formula	space group	case	method	remark	result
GeTeO4	Cmmm	-	MS2	-	theoretical E_g 0.47 eV
Cd2ZnSSe2	Cm	(100)-plane biaxial strain: +1%	HSE06@PBE	doubtful: the k-mesh, or the interpolation on it, may be too coarse	theoretical smallest direct gap 1.611 eV
PbGeTi2O6	I4mm	-	GW (G0W0@PBE)	-	theoretical smallest direct gap 3.716 eV
ordered Ga0.875Al0.125P0.75Sb0.25	Pm	(001)-plane biaxial strain: -3%	MACE-MPA-0 (machine-learned potential)	-	strain energy 15.53 meV/atom; mean in-plane normal stress in the tension-positive convention -3.643 GPa